Computed values

We ran r2SCAN+rVV10 on BaHfTe$_3$ (#62) and found that its energy of formation is -1.44 eV/atom.
When BeLi$_2$S$_4$Sn (#82) is calculated with r²SCAN, the energy of formation is -1.10 eV/atom.
We ran r²SCAN on Ba2Mn2SnAs4 (Pm) and found that its energy of formation is -0.74 eV/atom.
When AuCrF$_6$K$_2$ (#164) is calculated with r2SCAN+U, the energy of formation is -2.49 eV/atom.